Computed values

crystal, symmetry, method, result
EuAcMg2, "P4/mmm, tetragonal", r²SCAN, Ac 5f orbital occupancy per atom 0.3; centre of gravity of the occupied Ac 5f states with respect to the Fermi energy -0.98 eV
BaSr2IrO6, "P21/c, monoclinic", r²SCAN, Ba 5p orbital occupancy per atom 5.8; normalized first moment of the occupied Ba 5p projected density of states about the VBM -11.22 eV; Ir 5d orbital occupancy per atom 6.0; normalized first moment of the occupied Ir 5d projected density of states about the VBM -4.82 eV; O 2p orbital occupancy per atom 5.1; normalized first moment of the occupied O 2p projected density of states about the VBM -2.36 eV